Within DFT (LDA), Rb2PdF3Cl (No. 38) (remark: doubtful: it includes the strain energy of another functional's geometry) is found to have an E_form of -2.11 eV atom⁻¹.